Calculated properties

| crystal | space group | theory | result |
|---|---|---|---|
| CsYPuI6 | P312 | r2SCAN+U | magnetisation 0.14 T |
| AuMn2Br8 | C2/m | r2SCAN+U+rVV10 | magnetisation 0.32 T; spin polarisation at Fermi level 100 % |